Formula & Space group & Theory & Result \\
\hline
monoclinic CrPt$_3$Rh$_2$ & Cm, #8 & DFT (PBEsol) & mean interatomic distance between rhodium and its 12 nearest neighbouring atoms 2.704 angstrom; mean interatomic distance between platinum and its 12 nearest neighbouring atoms 2.717 angstrom \\
orthorhombic Co$_3$Ni$_6$Pt$_2$Rh$_5$ & Fmm2, #42 & r2SCAN meta-GGA & mean interatomic distance between rhodium and its 12 nearest neighbouring atoms 2.611 angstrom \\
monoclinic Co$_2$Pt$_6$RhSc$_3$ & C2/m, #12 & DFT (PBEsol) & mean interatomic distance between rhodium and its 12 nearest neighbouring atoms 2.760 angstrom; mean interatomic distance between cobalt and its 12 nearest neighbouring atoms 2.748 angstrom \\
orthorhombic Co$_4$MoRhRuTa & Amm2, #38 & r2SCAN meta-GGA & mean interatomic distance between rhodium and its 12 nearest neighbouring atoms 2.604 angstrom \\